Simulation summary

FeGe2ScZr (space group C2/m, No. 12) by MS0 => N(E) within ~0.4 eV of EF 0.634 states/eV per atom